Calculations on a Zn atom (bonded to 4 O at 1.90 to 1.99 Å) in amorphous InGaZnO₄ with a low mass density of 4.75 g cm⁻³ (no defects, quench #5) with r²SCAN with semicore states (remark: such values missed their lab check; a learned potential made the glass; the sign means little, as η is near 1) yield a QCC C_Q for Zn-67 of 18.0 MHz.